First-principles data

LaPtAs (space group P63/mmc, no. 194), neutral missing lanthanum atom (V_{La}) (site 1 of 2), 36-atom supercell, elemental reference states by DFT-r2SCAN -> energy of formation 4.9 eV
SrLa2Bi9 (space group P4/mmm, no. 123), neutral lanthanum interstitial (La_{i}), 24-atom supercell, elemental reference states by MACE-MPA-0 (machine-learned potential) -> energy of formation 1.2 eV